1. PtRh₄Ta₅ in No. 123: PET-OMat-S (machine-learned potential) average volume per atom 16 A^3/atom
2. LiZnSc4Ni2 in P4/mmm: PBEsol average volume per atom 17 A^3/atom